Compound & Symmetry & Case & Theory & Result \\
\hline
ZrSi2 & C2/c & Sb substituting for Si (next to 2 Si and 6 Zr), 1 in 20 & HSE06 hybrid DFT & density of states within about 0.4 eV of the Fermi level 0.258 states/eV per atom \\
Fe$_{4}$Co$_{5}$Ni$_{7}$ & P2/m & V$_{Fe}^{0}$ (site 3 of 4), supercell of 32 atoms & HSE06 hybrid DFT & density of states within about 0.4 eV of the Fermi level 0.234 states/eV per atom; spin polarisation near the Fermi level -14.91 %; net spin moment of the cell 51.99 μB; largest spin moment on one atom 3.363 μB \\
Sc$_{2}$InAlC & P4/mmm & Ga$_{In}$, 1 in every 6 substituted & DFT (PBEsol) & density of states within about 0.4 eV of the Fermi level 0.280 states/eV per atom \\
MoPt$_{3}$ & Pmmm & Ni$_{Pt}$ (next to 4 Mo and 8 Pt), 4.17% Ni substitution & DFT (PBEsol) & density of states within about 0.4 eV of the Fermi level 0.798 states/eV per atom \\